Simulation summary

r2SCAN meta-GGA run on tetragonal Ba6Fe25S27 (#115) finished: net spin moment = 0.4 Bohr magnetons per atom
r2SCAN meta-GGA run on orthorhombic EuSn (#63) finished: net spin moment = 3.6 Bohr magnetons per atom